First-principles data

According to LDA, AgSbH₆ (P4/mmm) (P4/mmm-ordered, unlike-pair fraction 67%) has a density of states within about 0.4 eV of the Fermi level of 0.145 states/eV per atom.

According to r2SCAN+rVV10, TaMo4S6Se4 (P3m1) has a density of states within about 0.4 eV of the Fermi level of 0.466 states/eV per atom.

At the rev-vdW-DF2 level, GaIn₅N₃As₃ (P3m1) (external pressure of 5 GPa) shows a density of states within about 0.4 eV of the Fermi level of 0.293 states/eV per atom.

According to LDA, C4N5Se3 (P-1) (at 4.5 GPa) has a density of states within about 0.4 eV of the Fermi level of 0.153 states/eV per atom.

At the r²SCAN level, Sn₃Cu₂AuPd₆ (Pmmm) shows a density of states within about 0.4 eV of the Fermi level of 0.426 states/eV per atom.

According to r2SCAN+rVV10, Cu4Rh2NiAl7 (C2/m) has a density of states within about 0.4 eV of the Fermi level of 0.257 states/eV per atom.

At the PBEsol level, BaCaCu8P4 (C2/m) (-0.75% biaxial strain in the (100) plane) shows a density of states within about 0.4 eV of the Fermi level of 0.352 states/eV per atom, an energy relative to the unstrained cell of 0.976 meV/atom and a mean in-plane stress, positive in tension of -1.180 GPa.

According to SCAN+rVV10, SrMoW5S8 (P1) (at 5 GPa) has a density of states within about 0.4 eV of the Fermi level of 0.436 states/eV per atom.

According to HSE06, MoTaTi₂C₃ (P1̄) (P1̄-ordered, unlike-pair fraction 60%) has a density of states within about 0.4 eV of the Fermi level of 0.311 states/eV per atom.

At the r²SCAN level, Al₂Fe₉Si (P3̄m1) shows a density of states within about 0.4 eV of the Fermi level of 0.426 states/eV per atom, a spin polarisation near the Fermi level of -25.15 % and a largest spin moment on one atom of 2.588 μB.

At the HSE06 level, AlNi₆Fe₅ (Immm) (+1.5% [001] uniaxial strain) shows a density of states within about 0.4 eV of the Fermi level of 0.277 states/eV per atom, a spin polarisation near the Fermi level of -23.43 % and a largest spin moment on one atom of 3.351 μB.

According to BEEF-vdW, NiRh₅Fe₂ (I4/mmm) has a density of states within about 0.4 eV of the Fermi level of 1.279 states/eV per atom and a largest spin moment on one atom of 2.956 μB.